Simulation summary

According to DFT (PBEsol), La-substituted wurtzite Zn0.67Mg0.33O (cation-site fraction 12.5%) with compensating cation vacancies (cation-site fraction 6.25%) (σ = 0, monodomain, single SQS configuration, Zn23Mg16La6O48) (remark: the same calculation in r2SCAN+rVV10 missed its lab check) has a piezo coefficient d33 of 15.3 pm/V, a piezo coefficient d31 of -6.2 pm/V, a piezo coefficient d15 of -10.2 pm/V and a piezoelectric strain coefficient d33,f of a laterally clamped film, along c of 9.20 pm/V.
At the PBE0-D3(BJ) level, the gas-phase reaction WOI4 → WI4 + O (remark: not checked against measurements) shows a reaction enthalpy at 298 K of 529.4 kJ mol⁻¹ and an entropy change of the reaction at 298 K and 1 bar of 140 J/(mol K).
At the r²SCAN on r²SCAN+rVV10 geometries level, a surface Si atom (bonded to O and 2 C, and to O of the adsorbate; 1.4 Å below the adsorbate-free surface's top heavy atom) beside reacted benzaldehyde (turned into C8H9O (with CH3 from the slab, on Si)) on α-cristobalite SiO2(101) with OSiMe3 and OH coverages of 2.4 and 2.4 nm⁻² (coverage = 0.61/nm2) (remark: one of several forms of this termination; other products may be lower) shows a Bader effective charge of silicon in the ground state of 3.00 e and a Si Bader charge (core-hole state, incl. hole charge) of 2.61 e.
At the ωB97M-V//ωB97X-D3(BJ) level, the gas-phase dissociative electron attachment e⁻ + ZrCl3(NEtMe) → ZrCl3⁻ + NEtMe (remark: not checked against measurements; a ground state's spin is unsure) shows a thermodynamic threshold energy at 0 K of 2.41 eV.
According to HSE06 + Boltzmann transport with a constant mean free path, RbAg5Se3 (P4/nbm, no. 125) (r2SCAN lattice parameters and atomic positions) (remark: the same calculation in r2SCAN missed its lab check; its Fermi surface is small, so slight doping could change this greatly; so anisotropic that a polycrystal's value can lie far from the mean) has an effective carrier density derived from the magnitude of the averaged Hall coefficient at 295 K of 0.00155 ×10²² cm⁻³ and a Hall mobility μ_H at 295 K per nanometer of mean free path of 14.7 cm²/Vs.
According to r²SCAN+rVV10, ZrO2 (polar orthorhombic Pca2₁) doped with Ba on 3.12% of the cation sublattice and charge-balanced by vacancies on 1.56% of O sites (zero external stress, one Zr31BaO63 SQS supercell, one domain, index 1 for the long axis and 3 for the polar axis, pointing along P relative to fluorite) has a clamped-ion contribution to the piezoelectric constant e33 of 0.61 C m⁻², an internal-strain part of the piezoelectric stress constant e33 of -2.23 C m⁻² and a C33 (clamped-ion) of 407 GPa.
At the ωB97X-D3(BJ) level, gaseous Ga(CH2tBu)Cl2 (name: dichloro(neopentyl)gallium) shows a zero-point energy of 4.167 eV.
According to HSE06 (relaxed in HSE06), amorphous indium zinc oxide (1:5 In:Zn) with one O replaced by Cl (n-type limit (E_F at the CBM), ½Cl2 and ½O2 reservoirs, O site with pre-defect bonds to Zn of 1.96, 1.99, 2.01 and 2.09 Å) (remark: a learned potential made the glass; not checked against measurements; one site in one model; the ion has left its site, so it's more like an interstitial near a neutral vacancy; includes a lasting rearrangement of the glass) has an E^f (q = -1) of 3.57 eV.
At the ωB97M-V/SMD//B3LYP-D4 level, the third transition state in the aqueous cleavage of the Si-O bond of Si(OH)3-OSiH3 (a cluster model of SiO2) by H2PO4⁻ (3 further explicit waters, etchant at 1 mol/L, associative path; at this point: Si-O breaks) shows a Si(central)–O(leaving) Wiberg index of 0.17, an intrinsic atomic orbital (IAO) charge on the Si center of 1.90 e and an IAO charge q(O) of the leaving atom of -0.88 e.
At the LAK level, B2 MgRh (remark: not checked against measurements) shows a S_F, summed over both spins of 39.6 Å⁻², a v_F (Fermi-surface average) of 8.24 ×10⁵ m/s and a density of states at the Fermi level of 0.445 states/(eV atom).
At the B2GP-PLYP-D3(BJ)//ωB97X-D3(BJ) level, the CrOF2 + F⁺ + 2e⁻ channel in the electron ionization of gas-phase CrOF3 (remark: not checked against measurements; spin-contaminated) shows a thermodynamic threshold energy at 0 K of 20.29 eV.
At the DFT (LDA) level, polar o-Hf0.5Zr0.5O2 with 12.5% of the cations replaced by Sn (zero external stress, one Hf14Zr14Sn4O64 SQS supercell, one domain, index 1 for the long axis and 3 for the polar axis, pointing along P relative to fluorite) (remark: not checked against measurements) shows an elastic modulus C44 of 90 GPa, an elastic modulus C55 of 88 GPa and an elastic modulus C66 of 130 GPa.